First-principles data

We ran DFT (PBE) on Cd1 Co1 O3 (#148) and found that its net moment is 0.20 μB/atom.

When CdHgS2 (P3m1) (-1% uniaxial strain along [0001]) is calculated with Stillinger-Weber (force field) (remark: without LO-TO splitting), the top optical phonon is 372 cm-1.

We ran DFT-LDA on Ge3 Sn1 (#115) and found that its volume is 24.5 Å³/atom.

We ran DFT-LDA on Ag3 Ta1 (#221) (uniaxial strain ∥ [111]: -1.5%) and found that its density of states within about 0.2 eV of the Fermi level is 1.887 states/eV per atom.

We ran PBE+D3(BJ) on HfPtS4 (P2/m) (+0.75% biaxial strain in the (100) plane) and found that its hole mass (harmonic mean over directions) is 0.595 m_e, its energy relative to the unstrained cell is 0.956 meV/atom and its mean in-plane stress, positive in tension is 1.090 GPa.

We ran HSE06@PBE on Hf1 O8 Si2 Sn1 (#44) and found that its calculated smallest direct gap is 4.842 eV.

When Co6 Ta1 Ti1 (#123) is calculated with DFT (PBE), the density of states within about 0.2 eV of the Fermi level is 1.207 states/eV per atom.

We ran PBE+D3(BJ) on ZrSe2 (P-3m1) (remark: without LO-TO splitting) and found that its top optical phonon is 250 cm-1.

When B4 Co2 Mn1 Ni1 (#6) is calculated with DFT-LDA, the net moment is 0.06 μB/atom.

When Pt2NiCu3 (P-3m1) (-1% biaxial strain in the (0001) plane) is calculated with DFT (PBE), the density of states within about 0.2 eV of the Fermi level is 0.791 states/eV per atom, the spin polarisation near the Fermi level is -48.41 %, the largest spin moment on one atom is 0.692 μB, the energy relative to the unstrained cell is 2.915 meV/atom and the mean in-plane stress, positive in tension is -3.590 GPa.

We ran DFT (PBEsol) on BiPO4 (Cmcm) and found that its hole mass (harmonic mean over directions) is 0.717 m_e.

When GdB3C3 (R3m) is calculated with r2SCAN meta-GGA, the volume is 10.0 Å³/atom.

We ran r2SCAN meta-GGA on Ba2SrTi3O9 (Cmmm) (at 4 GPa) and found that its volume is 12.3 Å³/atom.

We ran GW (G0W0@PBE) on tetragonal BaTiO3 (uniaxial strain ∥ [110]: -2.4%) and found that its calculated smallest direct gap is 3.792 eV. As measured, unstrained BaTiO3 (tetragonal, P4mm) has a smallest direct gap of 3.05 eV (single crystal, 298 K, from k^2 extrapolation, optical absorption edge).

We ran DFT (PBE) on kesterite Ag2ZnSnS4 (remark: doubtful: it includes the strain energy of another functional's geometry) and found that its energy of formation is -0.39 eV/atom.

When Au2 O4 Pb1 (#88) is calculated with HSE06@PBE, the calculated band gap is 1.66 eV.

We ran DFT (PBE) on Bi1 Te1 (#166) ((0001) biaxial strain, ε∥ = +1%, ε⊥ = 0) and found that its density of states within about 0.2 eV of the Fermi level is 0.684 states/eV per atom, its energy relative to the unstrained cell is 2.547 meV/atom and its mean in-plane stress, positive in tension is 1.182 GPa.

When Cu3 P1 Sb1 (#25) is calculated with PET-OMat-S (machine-learned potential), the bulk modulus is 77 GPa.

When B2Al2N3P (Pm) is calculated with GW (G0W0@PBE), the calculated band gap is 2.25 eV.

When S1 Te1 W1 (#186) (P3m1 ordering, 40% unlike pairs) is calculated with optB88-vdW (remark: doubtful: it includes the strain energy of another functional's geometry), the energy relative to the P-3m1 order with 10% unlike pairs is -18.00 meV/atom.

We ran MACE-MPA-0 (machine-learned potential) on Cu1 Na2 Nb1 O4 (#187) and found that its energy of formation is -1.71 eV/atom.

We ran PET-OMat-S+D3(BJ) (machine-learned potential) on Mo3 S8 W1 (#25) (+1.2% isotropic strain within the (010) plane) and found that its energy relative to the unstrained cell is 4.347 meV/atom and its mean in-plane stress, positive in tension is 3.166 GPa.

We ran DFT (PBEsol) on Si1 Yb1 (#63) (uniaxial strain ∥ [100]: +1.6%) (remark: doubtful: two programs disagree under PBEsol) and found that its density of states within about 0.2 eV of the Fermi level is 0.398 states/eV per atom, its mean Fermi velocity is 3.623 10⁵ m/s and its energy relative to the unstrained cell is 1.503 meV/atom.

When Mo1 Si6 W2 (#21) (+0.8% isotropic strain within the (001) plane) is calculated with DFT (PBE), the longest distance from W to its first shell of neighbours is 2.706 Å and the strain normal to the (001) plane is -0.512 %.